| Compound | Symmetry | Functional | Formation energy [eV/atom] |
|---|---|---|---|
| HfTaWMo | Pmmm | HSE06 | 0.08 |
| Y₂ScGaN₄ | R3m | PBEsol | -1.44 |